hexagonal FeSe (P6_3/mmc, no. 194) / PBEsol / formation energy -0.13 eV per atom; vs observed: formation enthalpy -0.39 eV/atom (NiAs type, 298 K)
cubic Cu4HfZn (F-43m, no. 216) / HSE06 (remark: doubtful: it includes the strain energy of another functional's geometry) / formation energy -0.12 eV per atom
triclinic AlGa3O14Sn4 (P1, no. 1) / SevenNet-0 (machine-learned potential) / formation energy -1.79 eV per atom
orthorhombic B4OsU (Cmmm, no. 65) / LDA (remark: doubtful: it includes the strain energy of another functional's geometry) / formation energy -0.46 eV per atom
rhombohedral I6In2KY (R3, no. 146) / HSE06 / formation energy -1.25 eV per atom
CrRu2 (C2/m) / BLYP (remark: doubtful: it includes the strain energy of another functional's geometry) / formation energy 0.09 eV per atom
trigonal CsMoO6S (P312, no. 149) / LDA (remark: doubtful: it includes the strain energy of another functional's geometry) / formation energy -1.85 eV per atom
monoclinic CoSi2 (C2/m, no. 12) / PET-OMat-S (machine-learned potential) / formation energy -0.36 eV per atom; vs observed: CoSi2 (Fm-3m): formation enthalpy -24.6 kcal/mol (298 K)